DFT results

| Compound | Space group | Case | Functional | Mean Fermi velocity [×10⁵ m/s] |
|---|---|---|---|---|
| YNi$_2$P$_2$ | I4/mmm | after r2SCAN structural relaxation | HSE | 7.48 |